DFT results

[vdW-DF-C09] AsFeO4 in #109: magnetic moment = 0.17 μ_B/atom
[HISS] Cl6CuLiSr in #149: magnetic moment = 0.22 μ_B/atom
[rVV10+U] GdFe2 in Fd-3m (remark: not the ground state): magnetic moment = 3.45 μ_B/atom [experimental value: saturation moment per atom 1.2 μB (C15 Laves (MgCu2 type))]
[rVV10] NiGa2S4 in C2/m: magnetic moment = 0.00 μ_B/atom
[PBEsol+U] BaMoPO6 in P312 (remark: not the ground state): magnetic moment = 0.11 μ_B/atom
[r2SCAN+rVV10] CoGa2Nb in #123: magnetic moment = 0.17 μ_B/atom
[PBEsol+SOC] BiMn2O6Y in #146: magnetic moment = 0.80 μ_B/atom
[DFT-HSE06] Ta2MnFeRu4 in I4/mmm: magnetic moment = 1.13 μ_B/atom
[DFT-r2SCAN] Ag2Co5 in I4/mmm (remark: doubtful: it relaxed to a cell whose proportions differ from the given one's by over 8%): magnetic moment = 1.36 μ_B/atom
[DFT-HSE06] AgCuTi in #107: magnetic moment = 0.21 μ_B/atom
[AM05] MnZn12 in #204, on the lattice of MnAl12: magnetic moment = 0.22 μ_B/atom
[DFT (LDA)] Cl6CsMnSc in #149: magnetic moment = 0.56 μ_B/atom